Relaxed structures from a DFT study of N on B's site next to N on B's site in BN (P63/mmc); at the measured lattice

They can include metastable forms, forms that only their symmetry keeps from distorting, and reference structures, such as a clean host or a free molecule. Many lattices were held, and may come from another functional. Learned potentials proposed many of the starting structures, and made any amorphous part.

A supercell with the defect (82 B and 86 N atoms, charge -1, net moment 1 μB), relaxed in HSE06:
168
Lattice="-8.764 6.5056 -6.661 -8.764 6.5056 6.661 8.764 6.5056 -6.661" pbc="T T T"
N -1.257 13.818 -11.656
N -0.034 11.655 -11.58
B -1.269 12.371 -11.629
B -6.261 9.387 -8.336
B -3.756 9.387 -8.334
B -1.25 9.389 -8.304
N -5.009 10.109 -8.338
N -2.504 10.11 -8.324
N 0 10.111 -8.264
B -5.009 11.557 -8.334
B -2.506 11.557 -8.319
B 0 11.556 -8.281
N -6.261 12.278 -8.335
N -3.757 12.278 -8.331
N -1.253 12.28 -8.307
B -6.257 13.728 -8.321
B -3.761 13.728 -8.321
B -1.256 13.726 -8.318
N -5.009 14.443 -8.333
N -2.505 14.449 -8.325
N -6.262 16.617 -8.303
B 1.258 9.391 -8.221
B 3.75 9.388 -8.22
B -5.008 15.891 -8.239
N 2.503 10.11 -8.124
N -4.876 15.748 -5.515
N -3.792 5.033 -5.125
B -2.544 5.773 -5.055
N -5.03 7.234 -5.057
N -1.263 5.082 -5.01
N 1.249 5.098 -4.982
N 3.755 5.114 -4.988
N 6.251 5.129 -4.99
B -5.046 5.758 -5.037
B -0.015 5.81 -4.993
B 2.499 5.829 -4.98
B 5.003 5.847 -4.985
B -7.546 5.859 -4.969
N -2.523 7.234 -5.028
N -7.524 7.301 -5.049
N -0.007 7.258 -4.989
N 2.504 7.275 -4.971
N 5.009 7.294 -4.976
B -8.764 8.034 -5.024
B -6.261 7.996 -5.045
B -3.774 7.96 -5.043
B -1.268 7.966 -5
B 1.247 7.987 -4.972
B 3.756 8.008 -4.968
B 6.26 8.029 -4.987
N -6.253 9.449 -5.032
N -3.758 9.416 -5.026
N -1.253 9.417 -4.994
N 1.257 9.433 -4.964
N -8.749 9.484 -5.025
N 3.766 9.453 -4.965
B -2.504 10.142 -5.014
B 0.002 10.145 -4.979
B -9.997 10.208 -5.012
B -7.488 10.205 -5.034
B -4.999 10.162 -5.02
B 2.511 10.164 -4.966
N -4.99 11.604 -5.005
N -2.49 11.59 -5.022
N 0.014 11.591 -4.982
N -9.98 11.657 -5.02
N -7.472 11.661 -5.042
B -3.743 12.322 -5.024
B -1.238 12.31 -5.003
B -8.718 12.395 -5.037
B -6.207 12.386 -5.036
N -3.735 13.746 -5.033
N -8.689 13.846 -5.036
N -6.163 13.835 -5.045
N -1.237 13.751 -5.001
B -9.968 14.535 -5.025
B -2.491 14.479 -4.998
B -7.406 14.604 -4.988
N -10.006 15.978 -5.026
N -6.338 5.105 -4.902
N -7.506 16.051 -4.854
B -8.769 16.719 -4.945
N -4.921 14.556 -4.787
N -6.419 16.812 -4.35
B -2.51 2.883 -1.651
B -0.003 2.883 -1.671
N -1.254 3.605 -1.666
N 1.251 3.604 -1.675
B -1.254 5.051 -1.671
B 1.252 5.052 -1.673
N -2.506 5.773 -1.666
N -0.001 5.774 -1.673
B -5.01 7.215 -1.659
B -2.505 7.218 -1.673
B 0.002 7.222 -1.665
N -8.764 7.942 -1.664
N -6.261 7.941 -1.662
N -3.758 7.941 -1.674
N -1.253 7.942 -1.671
N 1.251 7.943 -1.657
B -11.272 9.39 -1.668
B -8.765 9.388 -1.674
B -6.261 9.387 -1.673
B -3.757 9.387 -1.675
B -1.252 9.389 -1.665
N -12.517 10.113 -1.665
N -10.015 10.112 -1.68
N -7.512 10.111 -1.675
N -5.009 10.11 -1.672
N -2.506 10.111 -1.671
N -0.002 10.111 -1.654
B -12.521 11.553 -1.665
B -10.015 11.557 -1.677
B -7.511 11.558 -1.666
B -5.009 11.557 -1.661
B -2.507 11.558 -1.664
B -0.001 11.556 -1.655
N -13.773 12.279 -1.662
N -11.266 12.28 -1.682
N -8.762 12.281 -1.669
N -3.758 12.28 -1.654
N -1.255 12.28 -1.659
B -13.773 13.721 -1.669
B -11.267 13.724 -1.673
B -1.256 13.726 -1.66
N -15.025 14.447 -1.672
N -12.52 14.447 -1.676
N -10.015 14.449 -1.657
N -3.759 3.604 -1.612
B -6.261 5.042 -1.576
B -3.759 5.047 -1.639
N -7.513 5.772 -1.611
N -5.01 5.771 -1.625
B -7.513 7.216 -1.649
B 1.257 9.39 -1.642
B -15.024 11.551 -1.645
N -6.26 12.28 -1.648
B -8.761 13.728 -1.647
B -6.257 13.729 -1.607
B -3.762 13.729 -1.628
N -7.511 14.449 -1.602
N -5.009 14.447 -1.562
N -2.507 14.448 -1.645
B -12.534 10.052 1.472
N -2.468 7.3 1.647
N -2.489 2.971 1.669
B -3.745 3.68 1.683
N -6.244 5.106 1.694
N -3.733 5.126 1.675
B -7.499 5.817 1.686
B -4.991 5.836 1.682
B -2.476 5.856 1.655
N -7.496 7.264 1.681
N -4.986 7.282 1.672
B -8.754 7.98 1.68
B -6.245 7.995 1.676
B -3.731 8.01 1.657
N -11.238 9.408 1.712
N -8.749 9.425 1.694
N -6.248 9.441 1.673
N -3.745 9.456 1.654
B -10.013 10.138 1.696
B -7.506 10.156 1.681
B -5.001 10.172 1.666
B -2.497 10.187 1.651
N -7.514 5.774 5.005
B -7.514 7.218 4.997
N -8.766 7.942 4.994
